Computed values

formula; method; remark; result; observed
WC(101̄0) [P6̄m2]/Ta(100) [Im3̄m] interface; r²SCAN+rVV10; -; "W_sep 5.21 J m-2; minimum distance across the interface d_min 2.07 Å; contact potential difference Φ(WC) − Φ(Ta) 1.41 eV"; -
MgSe(100) [Fm3̄m]/La₂GeI₂(0001) [R3̄m] interface; r²SCAN+rVV10; -; "W_sep 0.246 J m-2; minimum distance across the interface d_min 3.56 Å; potential step due to the interface dipole 0.147 eV"; -
In on GaP(110); r²SCAN with HSE06 band edges; "this method failed a lab check: a barrier's change between two contacts on one III–V crystal; this method failed a lab check: a barrier's change between two nitrides or other such compounds on Si or Ge"; "n-type barrier height 1.59 eV; p-type barrier height 0.642 eV"; In on GaP: Schottky barrier for holes = 1.04 eV ((110) face, laterally homogeneous, image-force corrected, I/V)
Hf₅Te₄(100) [I4/m]/C(111) [Fd3̄m] interface, fit 4; r²SCAN+rVV10; -; minimum distance across the interface d_min 2.09 Å; -
Nb₂AlC(0001) [P6₃/mmc]/ScF₃(110) [Pm3̄m] interface; r²SCAN+rVV10; this method failed a lab check: work of separation; W_sep 1.16 J m-2; -
β-Ga1.5Al0.5O3/β-Ga0.5Al1.5O3 heterojunction on β-Ga0.5Al1.5O3(001); a dielectric-dependent hybrid+SOC; -; "electron barrier from β-Ga1.5Al0.5O3 into β-Ga0.5Al1.5O3 1.05 eV; calculated band gap Eg of β-Ga1.5Al0.5O3 5.74 eV; calculated band gap Eg of β-Ga0.5Al1.5O3 7.04 eV"; -
film of BaSnO₃(100) [Pm3̄m] on AlNbO₄(001) [C2/m]; r²SCAN+rVV10 with HSE06 band edges; -; "hole barrier from BaSnO₃ into AlNbO₄ 1.00 eV; electron barrier from AlNbO₄ into BaSnO₃ -1.53 eV"; -
GaSb(111)A [F4̄3m]/SrCuAs(0001) [P6₃/mmc] interface, fit 2; r²SCAN+rVV10; -; "W_sep 1.25 J m-2; minimum distance across the interface d_min 2.62 Å; potential step due to the interface dipole 2.31 eV"; -
NaSbO₃/LaAlO₃ heterojunction on NdGaO₃(001); a dielectric-dependent hybrid+SOC; -; "hole barrier from NaSbO₃ into LaAlO₃ -0.915 eV; calculated band gap Eg of NaSbO₃ 3.60 eV; calculated band gap Eg of LaAlO₃ 5.44 eV"; -
Pt₃Os/HfSiO₄ gate stack; r²SCAN with HSE06 band edges; "a learned potential made the glass; doubtful"; p-type barrier height 3.62 eV; -
LiPb(112̄0) [R3̄m]/CaO(100) [Fm3̄m] interface; r²SCAN+rVV10; this method failed a lab check: work of separation; W_sep 0.700 J m-2; -
InN(0001)A [P6₃mc] contacted by MoB₂(011̄2) [R3̄m], fit 2; r²SCAN+rVV10 with HSE06 band edges; this method failed a lab check: a barrier's change between two metals on one substrate; "n-type barrier height -0.451 eV; p-type barrier height 1.14 eV"; -
Ir(100) [Fm3̄m]/LiH(100) [Fm3̄m] interface, fit 2; r²SCAN+rVV10; -; "minimum distance across the interface d_min 1.66 Å; potential step due to the interface dipole 4.17 eV"; -
Fm-3m CaF2(111) on Fd-3m Ge(111); r²SCAN+rVV10; -; "W_sep 0.366 J m-2; minimum distance across the interface d_min 3.33 Å; potential step due to the interface dipole -0.217 eV"; -
ZrB₂(112̄0) [P6/mmm]/GaN(112̄0) [P6₃mc] interface, fit 3; r²SCAN+rVV10; -; "minimum distance across the interface d_min 1.55 Å; potential step due to the interface dipole 0.166 eV"; -
Cd₂SeTe(001)/Ti₅Ge₃ interface; r²SCAN with HSE06 band edges; "this method failed a lab check: a barrier's change between two contacts on one III–V crystal; this method failed a lab check: a barrier's change between two nitrides or other such compounds on Si or Ge"; "n-type barrier height -0.193 eV; p-type barrier height 1.29 eV"; -